Calculated properties

Formula	Space group	System	Method	Remark	Result
trigonal Pb₂SnSe₃	P3̄m1	bismuth incorporated on the tin sublattice (Bi_{Sn}), 1/4 substitution	DFT-PBE	-	substitution energy 0.58 eV
alpha-Sr2CrO4	I4/mmm	(001) surface, 12.5 Å film	DFT-PBEsol	-	mean distance to the nearest neighbour 2.086 Å; distance between the film's outermost nuclei 10.17 Å; shortest distance between two atoms 1.876 Å
rhombohedral Hf₂CN	R3̄m	neutral hafnium monovacancy (V_{Hf}), pure-element reservoirs, 28-atom supercell	MACE-MPA-0 (machine-learned potential)	-	defect formation energy 4.90 eV
2H-tantalum disulphide	-	nanosheet, 1L nanosheet	vdW-DF-cx	-	density of states within about 0.2 eV of the Fermi level 0.759 states/eV per atom
tetragonal GeSi₃	P4̄m2	neutral silicon monovacancy (V_{Si}) (next to 4 Si), simulation box of 64 atoms	DFT-HSE06	doubtful	net spin moment of the cell 2 μB
rhombohedral In₂AlGaO₆	R3	-	DFT-r2SCAN	-	volume 10.6 Å³/atom
In3Al3SbP2As3	P31m	(10-10) surface, 12.4 Å film	DFT-r2SCAN	-	electron affinity 3.82 eV
rhombohedral TiNiSi₄(112̄0) slab	R3̄m	7.3 Å slab	DFT-PBE	-	density of states within about 0.2 eV of the Fermi level 0.484 states/eV per atom